{"formula": "L12 Pd3Pt", "xc": "PBE", "remark": "doubtful: it includes the strain energy of another functional's geometry", "alloy formation energy referenced to the Fm-3m phases of palladium and platinum [meV per atom]": -15.86}